Simulation summary

1. LaCuGa2 (Cmmm), 9 GPa: r²SCAN electronic density of states near the Fermi level (within about 0.2 eV) 0.657 states/eV per atom
2. C40 NbSi2: WC electronic density of states near the Fermi level (within about 0.2 eV) 0.378 states/eV per atom